DFT results

| compound | space group | theory | total magnetic moment per atom [μB/atom] |
|---|---|---|---|
| RaBaTi2S6 | P3m1 | r2SCAN | 0.0 |
| pavonite (AgBi3S5) | - | r²SCAN+rVV10 | 0.0 |